Computed values

| Formula | Symmetry | Functional | ρ(300 K) [μΩ cm] |
|---|---|---|---|
| Zr3CoSi3 | Cmcm | DFT-r2SCAN | 25 |
| hexagonal Al3IrTa2 | P6_3/mmc, #194 | DFT-r2SCAN | 45 |
| cubic Au2TmEr | Fm-3m, #225 | DFT-r2SCAN | 24 |